DFT results

Within hybrid DFT (HSE06), lead substituting for arsenic in As2Se3 (C2/m) (Wyckoff position 4i, 3-fold coordinated by Se, average bond length 2.47 Å) is found to have a Pb–Se nearest-neighbour bond length for charge -1 of 2.83 Å and a lead displacement from the lattice site in the -1 charge state of 0.47 Å.